Computed values

Task: estimate the HSEsol result for BeZnSe2(010) surface (#31) (slab thickness = 7.6 Å).
Answer: ionization energy 6.27 eV

Q: What does r2SCAN give for the (010) surface of LaO2 (C2/m) (8.2 Å film)?
A: The ionization energy is 3.86 eV.

Q: What does vdW-DF3-opt1 give for a sheet of GaAlSeS (P3m1) (2 layers) (remark: doubtful)?
A: The ionization energy is 5.03 eV.

Q: What does optPBE-vdW give for In2Ga2STe5(010) surface (#8) (slab thickness = 4.2 Å)?
A: The ionization energy is 5.69 eV.

Q: What does r²SCAN+D3(BJ) give for a sheet of Hf2ZrSe4Te2 (Cm) (1 layer)?
A: The ionization energy is 5.16 eV.

Task: estimate the HISS result for NaLiZnSe2(110) surface (#12) (slab thickness = 3.8 Å).
Answer: ionization energy 6.11 eV

Q: What does PBEsol give for Na2PdSe2(100) surface (#36) (slab thickness = 3.7 Å)?
A: The ionization energy is 4.09 eV.

Task: estimate the PBEsol result for NaBC(11-20) surface (#194) (slab thickness = 8.4 Å).
Answer: ionization energy 3.15 eV

Task: estimate the TASK result for a sheet of BaBi2O4 (C2/m) (2 layers).
Answer: ionization energy 4.63 eV

Task: estimate the HSE06+D3(BJ) result for the (11-20) surface of GaAlNP (P3m1) (3.5 Å film).
Answer: ionization energy 6.30 eV

Task: estimate the HSE03 result for a neutral Zn-on-Sn antisite (site 2 of 4) in a sheet of MgSn4ZnO6 (36-atom cell) (remark: doubtful).
Answer: ionization energy 5.46 eV

Q: What does AM05 give for MgCd3S2Se2(11-20) surface (#160) (slab thickness = 4.2 Å)?
A: The ionization energy is 5.91 eV.

Task: estimate the LDA result for Ga4AlAsSb4(010) surface (#8) (slab thickness = 4.3 Å).
Answer: ionization energy 5.01 eV

Q: What does rVV10 give for a 2D form of CaThBr6 (#51) (1 monolayer) (remark: doubtful: a label or description may not fit the structure that was computed)?
A: The ionization energy is 6.54 eV.

Task: estimate the HISS result for the (100) surface of SrTeO4 (Pbcn) (8.4 Å film).
Answer: ionization energy 8.31 eV

Q: What does r²SCAN+rVV10 give for the (100) surface of alpha-cristobalite GeO2 (P41212) (12.5 Å film)?
A: The ionization energy is 8.63 eV.

Q: What does r²SCAN+D3(BJ) give for a sheet of Sb2SSe2 (R3m) (2 layers) (remark: doubtful)?
A: The ionization energy is 5.88 eV.

Task: estimate the TASK result for Cd3ZnS2Se2(010) surface (#38) (slab thickness = 10.5 Å).
Answer: ionization energy 5.26 eV

Task: estimate the TASK result for SrBe2N2(100) surface (#140) (slab thickness = 5.6 Å).
Answer: ionization energy 4.08 eV

Q: What does HSE06 give for NaLiZnTe2(11-20) surface (#156) (slab thickness = 6.6 Å)?
A: The ionization energy is 5.58 eV.

Task: estimate the N12 result for a 2D form of MgSb2F8.
Answer: ionization energy 6.83 eV

Q: What does MS1 give for a neutral Cl vacancy (VCl) (next to 3 Cd) in a sheet of MgCd2Cl6 (27-atom host supercell) (remark: doubtful)?
A: The ionization energy is 5.46 eV.

Task: estimate the PBEsol result for the (001) surface of KTlCl4 (I41/a) (11.3 Å film).
Answer: ionization energy 7.66 eV

Q: What does PBEsol give for NaLuSe2(11-20) surface (#166) (slab thickness = 10.0 Å)?
A: The ionization energy is 4.73 eV.

Q: What does HSEsol give for Ag2PdSnF8(110) surface (#2) (slab thickness = 3.7 Å)?
A: The ionization energy is 7.88 eV.

Q: What does WC give for a neutral S-on-Se antisite (SSe) in a sheet of Pt2S3Se (36-atom host supercell) (remark: doubtful)?
A: The ionization energy is 6.09 eV.

Task: estimate the PBEsol result for Li6NCl3(11-20) surface (#164) (slab thickness = 5.4 Å).
Answer: ionization energy 3.23 eV

Q: What does r2SCAN give for AgInHfS3(010) surface (#63) (slab thickness = 22.5 Å)?
A: The ionization energy is 5.02 eV.

Q: What does PBEsol+D3+SOC give for a 2D form of In2Ga2S3Se (#8) (1 monolayer) (remark: doubtful)?
A: The ionization energy is 6.23 eV.

Q: What does HSE06 give for CsRbY2Se4(11-20) surface (#187) (slab thickness = 10.4 Å)?
A: The ionization energy is 4.57 eV.

Q: What does HSE06 give for the (110) surface of Ga2SiSe (I-42d) (6.0 Å film)?
A: The ionization energy is 5.39 eV.

Q: What does PBEsol give for NaCdAs(110) surface (#216) (slab thickness = 13.8 Å)?
A: The ionization energy is 3.59 eV.